DFT results

formula  symmetry  case  method  remark  result  measured
SrIrGe2  R-3m  (0001) in-plane biaxial strain of +0.75%  DFT (PBEsol)  -  unit cell dimension a 4.203 Å; unit-cell parameter c 16.31 Å; theoretical density 8.485 g/cm3; mean nearest-neighbor separation 2.687 Å; shortest Sr–neighbor distance in the first coordination shell 3.114 Å; longest Sr–neighbour distance in the first coordination sphere 3.114 Å  -
TiTaNb2C2  P3m1  -  r2SCAN+rVV10  -  calculated energy band gap 0.0 eV  -
zircon-type LuPO4  I41/amd  +3% uniaxial strain along [001], other dimensions held  r2SCAN+D4  -  E_strain 11.85 meV atom⁻¹; applied uniaxial stress (σ > 0 for tension) 10.67 GPa  -
InGaAlP3  Pmm2  -  GFN1-xTB (tight binding)  -  minimum optical phonon frequency ω_min at the Γ point (imaginary modes negative) 49.22 1/cm  -
BiSe2S3F  P1  -  DFT-LDA  -  calculated energy band gap 0.0 eV  -
HfZr2Au  P4/mmm  -  MS-B86bl  -  enthalpy of formation -0.4 eV per atom  -
Ruddlesden-Popper Ba2ZrO4  I4/mmm  -4.5% biaxial strain in the (001) plane  GW (G0W0 from r2SCAN)  -  calculated smallest direct gap 4.806 eV  -
LaHfP2  R-3m  in the SrHfP2 lattice  mBEEF  -  DOS within ~0.2 eV of EF 0.382 states/eV per atom; avg. Fermi velocity vF 6.314 10⁵ m/s  -
TiVMo2O6  R3  (0001) in-plane biaxial strain of +1.2%  vdW-DF-C09  doubtful  net spin moment 0.1 μB/atom  -
Ca2AlTaO6  Fm-3m  -  DFT (PBEsol)  -  cell volume per atom 11 Å³/atom  -
scheelite YNbO4  -  -  DFT (r2SCAN)  -  unit cell dimension a 5.198 Å; unit-cell parameter c 10.98 Å; theoretical density 5.502 g/cm3; mean nearest-neighbor separation 1.951 Å; shortest Y–neighbor distance in the first coordination shell 2.339 Å; longest Y–neighbour distance in the first coordination sphere 2.375 Å  a = 5.16, c = 10.89 Å (fergusonite-(Y), scheelite type), density 5.7 g/cm³ (fergusonite, tetragonal, natural mineral)
LuNbSe4  C2/c  -  LDA (VWN)  -  calculated energy band gap 0.0 eV  -
LuMoN3  Ama2  -  DFT (r2SCAN)  without LO-TO splitting  highest-frequency Γ mode without LO–TO splitting 924 1/cm  -
MgTi2O4  Fd-3m  +2% biaxial strain in the (110) plane  DFT-LDA  -  cell volume per atom 11 Å³/atom  -
TlGeSbCl6  P312  in the TlGeSbBr6 lattice  DFT (PBEsol)  without LO-TO splitting  highest-frequency Γ mode without LO–TO splitting 229 1/cm  -
L12 NbRu3  Pm-3m  (111) in-plane biaxial strain of -1.6%  PET-OMat-S (machine-learned potential)  -  E_strain 12.81 meV atom⁻¹; ⟨σ∥⟩ (tension positive) -9.124 GPa  -